Computed values

crystal	space group	case	functional	remark	result
hydroxylated (010) surface of β-Ga2O3 with OH densities of 5.8 nm⁻² (terminal) and 5.8 nm⁻² (bridging)	-	O atom (in C5H7O2; bonded to C; accepting 2 H bonds from O) of reacted acetylacetone (enol) (split into C5H7O2 (on Ga) and H (on O)), coverage 0.73 per nm²	r2SCAN ΔSCF on r2SCAN+rVV10 geometries	not checked against measurements; other products may be lower	O 1s binding energy shift relative to O bonded to C in gas-phase acetylacetone -0.39 eV; initial-state part of the O 1s shift (relative to O bonded to C in gaseous Hacac) 0.80 eV; final-state part of the O 1s core-level shift relative to O bonded to C in gas-phase Hacac -1.19 eV
aminated monoclinic HfO2(001) slab with 3.8 NH2 and 3.8 OH per nm², both in bridge sites	-	O atom (bonded to C) of intact adsorbed CO2, coverage 0.95 per nm²	r2SCAN ΔSCF on r2SCAN+rVV10 geometries	not checked against measurements; the surface is metastable, as it has a lower form; at best metastable, as a reacted form is lower	chemical shift ΔE_b of the oxygen 1s binding energy relative to oxygen bonded to carbon in CO2 vapour -5.76 eV; O 1s CLS in the initial-state approximation, relative to O bonded to C in isolated CO2 molecules -3.47 eV; final-state term of ΔBE(O 1s) vs. gas-phase CO2 (reference O bonded to C) -2.29 eV
c-In2O3	-	Mg_In-Ti_In, charge 0, on the In site with 6 O at 2.18 Å and the In site with 6 O at 2.13 to 2.23 Å, atom: O with 1 Ti at 2.06 Å, 2 In at 2.13 to 2.20 Å and 1 Mg at 2.15 Å, 2.1 Å from the defect	HSE06 ΔSCF on r2SCAN geometries	such values missed their lab check	change in oxygen 1s binding energy from its perfect-crystal value -0.22 eV
4H-SiC (11-20), clean	-	O atom (in C2H5O; bonded to C, and to Si of the surface) of reacted EtOH (split into C2H5O (on Si) and H (on C)), coverage 0.93 per nm²	PBEsol ΔSCF on r2SCAN+rVV10 geometries	not checked against measurements; other products may be lower	ΔE_B(O 1s) relative to O bonded to H and C in gas-phase EtOH -2.20 eV
amorphous In-Ga-Zn oxide (In:Ga:Zn = 1:2:1)	-	O atom (neighbours Ga at 1.93 Å (which has 4 O), Ga at 1.93 Å (4 O), Zn at 1.99 Å (4 O), Zn at 2.20 Å (4 O); 2.36 Å from the defect) at an O vacancy (charge +2; the missing O was bonded to 1 In, 2 Ga and 1 Zn; nearest metals In at 2.2 Å, Ga at 2.3 Å, Ga at 2.3 Å, Zn at 2.4 Å and Ga at 3.2 Å)	HSE06 ΔSCF on r2SCAN geometries	not checked against measurements; a learned potential made the glass; includes a lasting rearrangement of the glass; without the cell's charged background, about 0.2 eV higher per unit of positive charge	O 1s chemical shift in binding energy, referenced to the average of all O sites in the defect-free film 1.49 eV
HfO2/SiO2 gate stack on Si(001)	-	O atom (bonded to 2 Si at 1.66 to 1.67 Å with an angle of 130°; bonded to the added Si; 0.4 Å into the amorphous HfO2 from the SiO2/HfO2 interface nearest the channel's lower face) at Si on Hf's site (charge 0; 1.9 Å into the amorphous HfO2 from the SiO2/HfO2 interface nearest the channel's lower face) in a stack	PBEsol ΔSCF on HSE06 geometries	atoms' shifts narrowly missed their lab check; one small model of the interface; includes a wider rearrangement of the stack	O 1s core-level shift (CLS) referenced to the same atom in the defect-free cell 1.35 eV; O 1s core-level shift in the initial-state approximation, with respect to the same atom in the absence of the defect 0.93 eV; final-state component of the O 1s CLS vs. the same atom in the defect-free cell 0.42 eV
amorphous In-Ga-Zn-O (In:Ga:Zn = 3:1:1)	-	O atom (neighbours Ga at 1.82 Å (which has 4 O), Zn at 1.97 Å (4 O), In at 2.11 Å (5 O)), defect-free, quenched sample 7	HSE06 ΔSCF on r2SCAN geometries	not checked against measurements; a learned potential made the glass	O 1s chemical shift in binding energy, referenced to the average of all O sites in the defect-free film 0.17 eV
bare Ir(111)	-	O atom (bonded to 3 Ir of the surface) of the adsorbed product of the step OMe* → O* + CH3* (earlier: OMe is adsorbed alone), coverage 0.98 per nm²	PBEsol ΔSCF on r2SCAN+rVV10 geometries	not checked against measurements; the product may have lower forms	core-level O 1s binding-energy shift (relative to O bonded to H and C in gaseous MeOH, after adding the adsorbate-free surface's work function) -3.05 eV
tetragonal SrTiO3	-	Mg_Ti-V_O, charge 0, on the O site with 2 Ti at 1.96 Å and 4 Sr at 2.76 Å, atom: O with 1 Ti at 1.86 Å, 1 Mg at 1.99 Å and 4 Sr at 2.67 to 2.89 Å, 2.0 Å from the defect	PBEsol ΔSCF on r2SCAN geometries	such values missed their lab check	O 1s core-level shift relative to the same site in the perfect crystal -0.09 eV; O 1s core-level shift with respect to the site-averaged pristine bulk value -0.09 eV
amorphous In-Ga-Zn-O (In:Ga:Zn = 2:1:3)	-	O atom (neighbours Ga at 1.89 Å (which has 5 O), Zn at 2.07 Å (4 O), In at 2.13 Å (5 O); 2.5 Å from the defect) at interstitial H (charge -1; as H on metal; nearest metals In at 1.8 Å, Ga at 1.9 Å, Zn at 2.5 Å, Zn at 3.2 Å and In at 3.3 Å)	LAK ΔSCF on r2SCAN geometries	not checked against measurements; a learned potential made the glass; usually not the lowest form at this charge; includes a lasting rearrangement of the glass; without the cell's charged background, about 0.2 eV higher per unit of positive charge	O 1s chemical shift in binding energy, referenced to the average of all O sites in the defect-free film -0.80 eV
model 2 of the amorphous SiO2/amorphous InGaZnO4 heterostructure	-	O atom (bonded to 1 Si at 1.60 Å and 1 In at 2.08 Å with an angle of 135°; 2.4 Å from the defect's centre; 0.7 Å into the amorphous SiO2 from the interface) at interstitial H (charge +1; 0.6 Å into the amorphous InGaZnO4 from the interface) in a stack	PBEsol ΔSCF on HSE06 geometries	atoms' shifts narrowly missed their lab check; one small model of the interface; atoms move off their sites; includes this model's interface dipole	O 1s chemical shift from the average binding energy in the bulk-like region of the amorphous InGaZnO4 in the absence of the defect 1.14 eV; O 1s core-level shift in the initial-state approximation, relative to the average for atoms inside the amorphous InGaZnO4 in the absence of the defect 0.29 eV; screening contribution to the O 1s binding-energy shift with respect to the average inside the a-InGaZnO4 without the defect 0.85 eV
monoclinic HfO2(001) on amorphous SiO2	-	O atom (bonded to 4 Hf at 2.13 to 2.25 Å; 3.0 Å from the defect's centre; 2.7 Å into the monoclinic HfO2 from the interface) at an O vacancy (charge 0; 3.5 Å into the monoclinic HfO2 from the interface) in a stack	r2SCAN ΔSCF on HSE06 geometries	atoms' shifts narrowly missed their lab check; one small model of the interface	ΔBE of O 1s (reference: mean line inside monoclinic HfO2, defect absent) 0.47 eV
amorphous In-Ga-Zn oxide (In:Ga:Zn = 4:1:1)	-	O atom (neighbours Zn at 1.91 Å (which has 4 O), In at 2.07 Å (5 O), In at 2.15 Å (4 O); 3.46 Å from the defect) at an O vacancy (charge 0; the missing O was bonded to 3 In and 1 Zn; nearest metals In at 1.9 Å, In at 2.2 Å, Zn at 2.5 Å, In at 2.6 Å and Ga at 3.2 Å)	r2SCAN ΔSCF	not checked against measurements; a learned potential made the glass	O 1s chemical shift in binding energy, referenced to the average of all O sites in the defect-free film -0.70 eV
α-Al2O3	R-3c	C on Al's site next to Ca on Al's site, charge 0, atom: O with 1 C at 1.25 Å, 1 Al at 2.13 Å and 1 Ca at 2.14 Å, 1.3 Å from the defect	HSE06 ΔSCF on r2SCAN geometries	such values missed their lab check	change in oxygen 1s binding energy from its perfect-crystal value 2.04 eV
A-type La2O3	-	Al_La-Al_La, charge 0, atom: O with 2 Al at 1.81 to 1.86 Å and 2 La at 2.56 to 2.57 Å, 1.8 Å from the defect	PBEsol ΔSCF on r2SCAN geometries	such values missed their lab check	O 1s core-level shift relative to the same site in the perfect crystal 1.17 eV; O 1s core-level shift with respect to the site-averaged pristine bulk value 1.29 eV
amorphous In-Ga-Zn-O (In:Ga:Zn = 2:1:2)	-	O atom (neighbours Ga at 1.84 Å (which has 4 O), Zn at 1.92 Å (4 O), Zn at 2.04 Å (4 O), Zn at 2.39 Å (4 O); 2.91 Å from the defect) at an O vacancy holding one H (charge -1; as H on metal; the missing O was bonded to 1 In, 1 Ga and 1 Zn; nearest metals Ga at 1.5 Å, Zn at 1.9 Å, In at 2.0 Å, Zn at 3.4 Å and Zn at 3.7 Å)	LAK ΔSCF on r2SCAN geometries	not checked against measurements; a learned potential made the glass; it may ionize in a larger cell; metals trap two of the electrons, and in HSE06 such forms are almost never as stable as charge +1; without the cell's charged background, about 0.2 eV higher per unit of positive charge	O 1s chemical shift in binding energy, referenced to the average of all O sites in the defect-free film 0.48 eV
amorphous HfO2 film on amorphous Al2O3	-	O atom (bonded to 1 Al at 1.70 Å and 1 Hf at 1.90 Å with an angle of 147°; 1.5 Å from the defect's centre; 0.4 Å into the amorphous Al2O3 from the interface) at an O vacancy (charge +2; 0.5 Å into the amorphous Al2O3 from the interface) in a stack	HSE06 ΔSCF	atoms' shifts narrowly missed their lab check; one small model of the interface; includes a wider rearrangement of the stack	O 1s chemical shift from the average binding energy in the bulk-like region of the amorphous Al2O3 in the absence of the defect -0.28 eV
bare InP(110)	-	O atom (in O3Ru; bonded to Ru, and to P and In of the surface) of reacted RuO4 (split into O3Ru (on In and P) and O (on In and P)), coverage 0.68 per nm²	PBEsol ΔSCF on r2SCAN+rVV10 geometries	not checked against measurements; other products may be lower	chemical shift ΔE_b of the oxygen 1s binding energy relative to oxygen bonded to ruthenium in RuO4 vapour -2.79 eV
amorphous In-Ga-Zn-O (In:Ga:Zn = 1:3:6)	-	O atom (neighbours Ga at 1.87 Å (which has 4 O), Ga at 1.88 Å (4 O), Zn at 2.00 Å (4 O); 3.69 Å from the defect) at interstitial H (charge -1; as H on metal; nearest metals Zn at 1.7 Å, Ga at 1.9 Å, Ga at 2.8 Å, In at 2.8 Å and Zn at 2.9 Å)	HSE06 ΔSCF on r2SCAN geometries	not checked against measurements; a learned potential made the glass; usually not the lowest form at this charge; without the cell's charged background, about 0.2 eV higher per unit of positive charge	O 1s chemical shift in binding energy, referenced to the average of all O sites in the defect-free film -0.16 eV
monoclinic ZrO2	P21/c	Nb on Zr's site next to Sr on Zr's site, charge -1, atom: O with 1 Nb at 1.84 Å, 1 Zr at 2.18 Å and 1 Sr at 2.35 Å, 1.8 Å from the defect	HSE06 ΔSCF on r2SCAN geometries	such values missed their lab check	O 1s core-level shift relative to the same site in the perfect crystal -0.06 eV; O 1s core-level shift with respect to the site-averaged pristine bulk value -0.31 eV